Computed values

## Pbam PbZrO3(100)/Fd-3m Ge(100) interface, lattice match 3
r²SCAN+rVV10 results
work of separation: 0.509 J/m²
shortest distance across: 1.96 Å
interface dipole: -1.18 eV

## Rh(001)/In2O3(110) (bixbyite structure) stack
r²SCAN+rVV10 results
remark: this method failed a lab check: a work of adhesion's change between two substrates
work of separation: 2.16 J/m²
work of adhesion (at most twice the metal's surface energy): 2.16 J/m²
contact angle: 107 degrees

## Fm-3m Cu(111)/Cmc21 Al4CO4(110) interface
r²SCAN+rVV10 results
remark: this method failed a lab check: work of separation
work of separation: 0.779 J/m²

## Fd-3m ZnGa2O4(110)/Pnma SrHfO3(001) interface, lattice match 2
r²SCAN+rVV10 results
work of separation: 2.67 J/m²
shortest distance across: 1.90 Å
interface dipole: 1.48 eV